Simulation summary

crystal & symmetry & method & computed electronic band gap [eV] \\
\hline
(C₂H₆)(CH₄)(HCl)₂(PClF₂) & P1 & r²SCAN+rVV10 & 5.81 \\
BaSr3OTe3 & P4/nmm & HSE06 hybrid DFT & 2.27 \\
GePbSe₂ & R3m & HSE06 hybrid DFT & 0.67 \\
AsBaGeSbSn & R3m & HSE06 hybrid DFT & 0.20 \\
Cs-Pb-Sn-Bi compound Cs₂PbSnBi₂ & P2₁2₁2₁ & r2SCAN meta-GGA & 1.27 \\
technetium mononitride & F4̄3m & HSE06 with spin-orbit coupling & 0.20 \\
yttrium aluminum oxide (Y₆Al₂O) & Fm3̄m & DFT (PBEsol) & 0.00 \\
BCuTe₂ & I4̄2d & r2SCAN meta-GGA & 1.29 \\
potassium lead arsenide (KPbAs) & Pnma & r²SCAN+rVV10 & 0.24 \\
strontium lanthanum bismuth oxide (SrLa₂Bi₂O₂) & I4/mmm & r2SCAN meta-GGA & 0.00 \\
MgCd5As4 & Ibca & HSE06 hybrid DFT & 0.40 \\
lutetium silver magnesium telluride (LuAgMgTe₃) & R3m & r2SCAN meta-GGA & 1.65 \\